1. CaIn2Sb2 [R-3m]: r2SCAN+rVV10 main component V$_{zz}$ of the EFG tensor at Ca 0.61 ×10²¹ V/m², asymmetry parameter of the electric field gradient at Ca 0.00, magnitude of the Ca quadrupole coupling constant 0.603 MHz, highest-frequency Ca NQR line 0.129 MHz, main component V$_{zz}$ of the EFG tensor at In -8.97 ×10²¹ V/m², asymmetry parameter of the electric field gradient at In 0.00
2. HfSrGe$_{2}$O$_{7}$ [C2]: DFT-r2SCAN main component V$_{zz}$ of the EFG tensor at Sr 11.7 ×10²¹ V/m², asymmetry parameter of the electric field gradient at Sr 0.85, magnitude of the Sr quadrupole coupling constant 86.6 MHz, highest-frequency Sr NQR line 13.6 MHz, main component V$_{zz}$ of the EFG tensor at Hf -16.3 ×10²¹ V/m², asymmetry parameter of the electric field gradient at Hf 0.22
3. CmPoBr [P4/nmm]: r2SCAN+rVV10 main component V$_{zz}$ of the EFG tensor at Po -18.4 ×10²¹ V/m², asymmetry parameter of the electric field gradient at Po 0.00, main component V$_{zz}$ of the EFG tensor at Br 12.0 ×10²¹ V/m², asymmetry parameter of the electric field gradient at Br 0.00, magnitude of the Br quadrupole coupling constant 89.8 MHz, highest-frequency Br NQR line 44.9 MHz
4. Zn$_{3}$CuV [C2/m]: DFT-r2SCAN main component V$_{zz}$ of the EFG tensor at V 3.83 ×10²¹ V/m², asymmetry parameter of the electric field gradient at V 0.27, magnitude of the V quadrupole coupling constant 4.81 MHz, highest-frequency V NQR line 1.02 MHz, main component V$_{zz}$ of the EFG tensor at Cu -1.04 ×10²¹ V/m², asymmetry parameter of the electric field gradient at Cu 0.66
5. W$_{2}$O$_{5}$ [Cmmm]: r2SCAN+U main component V$_{zz}$ of the EFG tensor at W -30.2 ×10²¹ V/m², asymmetry parameter of the electric field gradient at W 0.20
6. Ba2NiRhIn4 [Amm2]: DFT-r2SCAN main component V$_{zz}$ of the EFG tensor at Ni 2.77 ×10²¹ V/m², asymmetry parameter of the electric field gradient at Ni 0.61, magnitude of the Ni quadrupole coupling constant 10.9 MHz, highest-frequency Ni NQR line 5.76 MHz, main component V$_{zz}$ of the EFG tensor at Rh 7.19 ×10²¹ V/m², asymmetry parameter of the electric field gradient at Rh 0.10
7. AuAg$_{2}$SiSe$_{4}$ [I-42m]: r2SCAN+rVV10 main component V$_{zz}$ of the EFG tensor at Ag -3.72 ×10²¹ V/m², asymmetry parameter of the electric field gradient at Ag 0.00, main component V$_{zz}$ of the EFG tensor at Si 0.01 ×10²¹ V/m², main component V$_{zz}$ of the EFG tensor at Se 19.7 ×10²¹ V/m², asymmetry parameter of the electric field gradient at Se 0.80
8. HfAc$_{2}$Cs$_{2}$S$_{6}$ [C2/m]: r2SCAN+rVV10 main component V$_{zz}$ of the EFG tensor at Hf -2.62 ×10²¹ V/m², asymmetry parameter of the electric field gradient at Hf 0.14, magnitude of the Hf quadrupole coupling constant 213 MHz, highest-frequency Hf NQR line 45.7 MHz
9. Zn$_{3}$Cu$_{2}$ [P-3m1]: DFT-r2SCAN main component V$_{zz}$ of the EFG tensor at Cu -1.05 ×10²¹ V/m², asymmetry parameter of the electric field gradient at Cu 0.00, magnitude of the Cu quadrupole coupling constant 5.61 MHz, highest-frequency Cu NQR line 2.80 MHz
10. Pb$_{4}$O$_{8}$SH$_{2}$ [P-1]: r2SCAN+rVV10 main component V$_{zz}$ of the EFG tensor at S 1.00 ×10²¹ V/m², asymmetry parameter of the electric field gradient at S 0.87, magnitude of the S quadrupole coupling constant 1.68 MHz, highest-frequency S NQR line 0.937 MHz
11. Y$_{4}$NCl$_{6}$ [Pbam]: r2SCAN+rVV10 main component V$_{zz}$ of the EFG tensor at N -0.51 ×10²¹ V/m², asymmetry parameter of the electric field gradient at N 0.08, magnitude of the N quadrupole coupling constant 0.252 MHz, highest-frequency N NQR line 0.194 MHz
12. Sn$_{2}$InAg$_{3}$ [Cmcm]: DFT-r2SCAN main component V$_{zz}$ of the EFG tensor at In -10.2 ×10²¹ V/m², asymmetry parameter of the electric field gradient at In 0.45, magnitude of the In quadrupole coupling constant 191 MHz, highest-frequency In NQR line 31.4 MHz, main component V$_{zz}$ of the EFG tensor at Sn -10.9 ×10²¹ V/m², asymmetry parameter of the electric field gradient at Sn 0.67
13. Ru$_{6}$TaTi$_{5}$ [Immm]: DFT-r2SCAN main component V$_{zz}$ of the EFG tensor at Ta -0.33 ×10²¹ V/m², asymmetry parameter of the electric field gradient at Ta 0.70, magnitude of the Ta quadrupole coupling constant 25.5 MHz, highest-frequency Ta NQR line 5.19 MHz
14. In$_{4}$FeCa [Pmma]: DFT-r2SCAN main component V$_{zz}$ of the EFG tensor at Ca 1.43 ×10²¹ V/m², asymmetry parameter of the electric field gradient at Ca 0.59, magnitude of the Ca quadrupole coupling constant 1.41 MHz, highest-frequency Ca NQR line 0.290 MHz, main component V$_{zz}$ of the EFG tensor at Fe -3.21 ×10²¹ V/m², asymmetry parameter of the electric field gradient at Fe 0.04
15. K2Sc2HfSe6 [C2/m]: r2SCAN+rVV10 main component V$_{zz}$ of the EFG tensor at K -1.83 ×10²¹ V/m², asymmetry parameter of the electric field gradient at K 0.03, magnitude of the K quadrupole coupling constant 2.67 MHz, highest-frequency K NQR line 1.33 MHz, main component V$_{zz}$ of the EFG tensor at Sc -0.25 ×10²¹ V/m², asymmetry parameter of the electric field gradient at Sc 0.55
16. TlRuS$_{2}$O$_{8}$ [C2/m]: DFT-r2SCAN main component V$_{zz}$ of the EFG tensor at Tl -6.86 ×10²¹ V/m², asymmetry parameter of the electric field gradient at Tl 0.55, main component V$_{zz}$ of the EFG tensor at Ru -16.4 ×10²¹ V/m², asymmetry parameter of the electric field gradient at Ru 0.64, magnitude of the Ru quadrupole coupling constant 183 MHz, highest-frequency Ru NQR line 51.3 MHz